Simulation summary

With PET-MAD, harmonic, on a structure that the potential relaxed and DFT didn't, we obtain for orthorhombic MgScSbO5 in No. 36 a lowest optical phonon at Γ (negative if imaginary) by a learned potential of 97 cm⁻¹, a highest phonon at Γ without the LO shift by a learned potential of 800 cm⁻¹, a lowest phonon among the waves that double the cell (negative if imaginary) by a learned potential of 63 cm⁻¹, a most imaginary phonon (negative, or 0 if there is none) by a learned potential of 0 cm⁻¹, a top of the phonon spectrum by a learned potential of 827 cm⁻¹ and a mean phonon frequency by a learned potential of 389 cm⁻¹.
Calculations on trigonal MnNi2Al3 in No. 164 with r2SCAN yield a volume of 12.6 Å³ per atom.
Calculations on hexagonal Ti4Mn2AlC5 in No. 194 (double counting: fixed, bands: r2scan, kelvin: 600) with r2SCAN+DMFT at 600 K with a fixed double counting yield a magnetic ions' share of the states at the poorer edge of the gap by DMFT, taken as 0 if there is no gap or a wide band sets it of 0.00 %.
With PBEsol, we obtain for monoclinic YTh3Cr8Al6C6 in No. 8 a largest atomic moment of 0.63 μB, a magnetisation of 0.00 T and a size of the spin polarisation at Fermi level of 1 %.
With r2SCAN, we obtain for Co3B2 in Pmn21 a volume of 8.3 Å³ per atom.
Calculations on Si3B22C4 in P1 with HSE06 yield a calculated band gap of 2.53 eV.
With r2SCAN+U, we obtain for InRhTiO5 in Pna21 a volume of 10.7 Å³ per atom.
Calculations on rhombohedral Cu3GaO6 in No. 166 with r2SCAN yield a magnetic moment of 0.00 μB per atom.
Calculations on monoclinic CsSbO2 in No. 15 with r2SCAN yield a magnetic moment of 0.00 μB per atom.
As measured, ZnAl2S4 (layered hexagonal) has a band gap of 4.36 eV. Calculations on rhombohedral ZnAl2S4 in No. 155 with r2SCAN yield a calculated band gap of 2.93 eV.
In experiments on Fe2O3 (R-3c), the formation enthalpy is -822 kJ/mol (hematite). Calculations on hematite (Fe2O3) with r2SCANh yield a formation energy of -1.83 eV per atom.
Calculations on AuAs in Imma (no spin) with r2SCAN+rVV10 yield a formation energy of 0.05 eV per atom.
Calculations on orthorhombic Mn3FeB2 in No. 42 (double counting: fixed, bands: pbesol, kelvin: 600) with PBEsol+DMFT at 600 K with a fixed double counting yield a magnetic ions' share of the states at the poorer edge of the gap by DMFT, taken as 0 if there is no gap or a wide band sets it of 0.00 %.
Calculations on trigonal Li2CdGe3(01-11) in No. 156 with r2SCAN yield a surface energy of 0.47 J/m².
Calculations on triclinic BaZrNbSe5 in No. 1 with r2SCAN yield a magnetic moment of 0.00 μB per atom.
Calculations on Ni4Pd4Ag in I4/mmm (double counting: fixed, bands: r2scan, kelvin: 600) with r2SCAN+DMFT at 600 K with a fixed double counting, paramagnetic yield a paramagnet's gap by DMFT of 0.0 eV, a paramagnet's largest lasting local moment along one axis by DMFT of 0.50 μB and a largest instantaneous local moment along one axis by DMFT of 1.04 μB.
Calculations on monoclinic BeAl2SiN4 in No. 7 with HSE06 yield a formation energy of -1.39 eV per atom.
Calculations on monoclinic FeScTaO5 in No. 9 with r2SCAN+U yield a density of 6.33 g/cm³ and an energy above competing phases of 35 meV/atom.
With r2SCAN, we obtain for monoclinic Ba3CaGeN4 in No. 14 a formation energy of -0.75 eV per atom.
With r2SCAN+U, we obtain for tetragonal CuPdO2 in No. 98 a largest atomic moment of 0.65 μB, a magnetisation of 0.00 T and a lead of parallel spins over the best other order of -22 meV per magnetic atom.
With r2SCAN, we obtain for orthorhombic TaGe9 in No. 63 a volume of 21.9 Å³ per atom.
With r2SCAN+rVV10, we obtain for monoclinic MgSi2Se5 in No. 15 a formation energy of -0.71 eV per atom.
With r2SCAN+U, we obtain for trigonal Ag2HfVO5 in No. 147 a density of 6.17 g/cm³, an energy above competing phases of 86 meV/atom and a states at Fermi level of 0.04 per eV per atom.
Calculations on hexagonal TiCr2GeC2 in No. 194 with r2SCAN yield a formation energy of -0.39 eV per atom.